Calculated properties

- MoTaCAs (space group P3m1, no. 156): DFT-PBEsol lowest optical phonon frequency at Γ (imaginary shown as negative) 152.8 1/cm, basal-plane ρ_e-ph at 300 K 65.48 uOhm cm, phonon-limited resistivity along the c axis at 300 K 42.65 uOhm cm, electron-phonon coupling strength λ 0.437, mean free path of electrons at 300 K 4.939 nm